First-principles data

HSE run on monoclinic KRb₅Ag₂Br₄ (C2/m, #12), -2.25% uniaxial deformation along [100], cell otherwise fixed finished: calculated minimum vertical band gap = 2.303 eV, ΔE vs. the undeformed cell = 1.189 meV per atom, σ (uniaxial, tension positive) = -0.395 GPa
evGW@r²SCAN run on monoclinic Bi₄Te₄SeS (P2/m, #10), -2.25% [010] uniaxial strain finished: calculated minimum vertical band gap = 0.775 eV
revM06 run on rhombohedral CeNF (R3̄m, #166) finished: calculated minimum vertical band gap = 4.410 eV
SCAN run on LiAs3O8 (C2/m), +1.5% biaxial strain in the (001) plane finished: calculated minimum vertical band gap = 1.644 eV
PBE0 run on monoclinic Cu₂CaSiSSe₃ (Cm, #8) finished: calculated minimum vertical band gap = 3.302 eV
r²SCANh run on BaSeBr (Immm), on the lattice of BaSBr finished: calculated minimum vertical band gap = 2.747 eV
PBE0@PBE run on hexagonal Ba₂TlPCl₂ (P6̄m2, #187), -1.5% [11̄00] uniaxial strain finished: calculated minimum vertical band gap = 2.004 eV
GGA-PBEsol run on rhombohedral BiAlO₃ (R3c, #161) finished: calculated minimum vertical band gap = 2.924 eV
DD-r²SCANH run on triclinic C₁₈H₁₄O₂Se₂ (P1̄, #2), under biaxial strain of +1.5% in the (010) plane (remark: doubtful: the k-mesh, or the interpolation on it, may be too coarse) finished: calculated minimum vertical band gap = 1.667 eV
HSE06@PBE run on orthorhombic KCNTe (Pbcm, #57) finished: calculated minimum vertical band gap = 3.664 eV
GGA-PBEsol run on Mg4Mo3WN8 (Imm2), -2% biaxial strain in the (001) plane finished: calculated minimum vertical band gap = 1.453 eV
rev-vdW-DF2 run on ScOBr (Pmmn) finished: calculated minimum vertical band gap = 3.306 eV